Simulation summary

Formula, Symmetry, Method, Remark, Result
tetragonal BaCd2Pd2, "P4/nmm, tetragonal", r²SCAN, -, density 7.84 g/cm³; energy above competing phases 32 meV/atom; cohesive energy 2.98 eV/atom; states at Fermi level 0.34 per eV per atom
orthorhombic AgNaSe, "Cmcm, orthorhombic", HSE, -, volume 24 Å³/atom
trigonal Bi2Ge2S5, "P-3m1, trigonal", r2SCAN+rVV10, without LO-TO splitting, highest zone-center phonon 281 cm-1
CsP, P212121, r2SCAN+rVV10, -, theoretical least direct gap 1.09 eV
orthorhombic HoMgO3, "Pnma, orthorhombic", r²SCAN, 4f moments left out, magnetic moment 0.2 μB/atom
monoclinic HfSe4Tl4, "C2/m, monoclinic", r2SCAN+rVV10, -, density 8.56 g/cm³; cohesive energy 3.83 eV/atom
tetragonal Cu2Se4Si, "I-4, tetragonal", r²SCAN, -, density 5.13 g/cm³; energy above competing phases 66 meV/atom; cohesive energy 3.51 eV/atom; states at Fermi level 0.87 per eV per atom
alpha-AlLiO2, "R-3m, rhombohedral", r2SCANh, -, magnetic moment 0.0 μB/atom
cubic CScTc3, "Pm-3m, cubic", GGA-PBEsol, -, density 8.51 g/cm³; states at Fermi level 1.39 per eV per atom
AuSnSb, P63/mmc, GGA-PBEsol, -, density 9.73 g/cm³; states at Fermi level 0.189 per eV per atom
orthorhombic AgRbTe, "Pnma, orthorhombic", HSE06+D3, -, theoretical least direct gap 1.55 eV; density 6.23 g/cm³; energy above competing phases -37 meV/atom
hexagonal As4BrKO6, "P6/mmm, hexagonal", vdW-DF-cx, -, formation energy -1.4 eV/atom